[rev-vdW-DF2] anatase TiO₂ (I4₁/amd): lowest optical phonon at the zone centre (negative if imaginary) = 124.9 cm⁻¹
[MACE-MPA-0 (machine-learned potential)] Mg2HgIn2Pb (Pm): lowest optical phonon at the zone centre (negative if imaginary) = 16.37 cm⁻¹
[PET-OMAD-S (machine-learned potential)] MgIr₂O₄ (Fd3̄m), +1% biaxial strain in the (001) plane: lowest optical phonon at the zone centre (negative if imaginary) = 121.8 cm⁻¹
[PET-OMAD-S (machine-learned potential)] ordered InP₀.₇₅Sb₀.₂₅ (R3m): lowest optical phonon at the zone centre (negative if imaginary) = 25.43 cm⁻¹
[DFT-r2SCAN] Mg₃Sb₂P₄ (P4̄3m), +3.6% biaxial strain in the (001) plane, other dimensions held: lowest optical phonon at the zone centre (negative if imaginary) = -35.18 cm⁻¹
[PBEsol+D3(BJ)] Bi3Sb (R3m), +1% biaxial strain in the (0001) plane: lowest optical phonon at the zone centre (negative if imaginary) = 57.84 cm⁻¹
[SevenNet-0 (machine-learned potential)] Ba₂LaVO₆ (C2/m): lowest optical phonon at the zone centre (negative if imaginary) = 33.44 cm⁻¹
[DFT (LDA)] InS, two-dimensional (2D) nanosheet: lowest optical phonon at the zone centre (negative if imaginary) = 42.80 cm⁻¹
[EAM (force field)] Cu₂AuAl (Fm3̄m), at 2.5 GPa: lowest optical phonon at the zone centre (negative if imaginary) = 153.4 cm⁻¹
[CHGNet 0.3.0 (machine-learned potential)] ordered Si₀.₅Ge₀.₅ (P6̄m2): lowest optical phonon at the zone centre (negative if imaginary) = 28.12 cm⁻¹
[PET-OMat-S (machine-learned potential)] NiAs-type RhBi (P63/mmc): lowest optical phonon at the zone centre (negative if imaginary) = 95.36 cm⁻¹
[DFT-r2SCAN] In₂NAs (R3m): lowest optical phonon at the zone centre (negative if imaginary) = 54.41 cm⁻¹